compound  theory  distance to the nearest Mo atom (at its lowest site) [Å]  height above the clean surface's outermost atom (at its lowest site) [Å]  Bader charge (at its lowest site) [e]  magnitude of its Hirshfeld spin moment (at its lowest site) [μB]
single aluminum adatom on molybdenum (110) subjected to 1.5% in-plane biaxial compression  r2SCAN+rVV10  2.55  1.96  0.60  0.00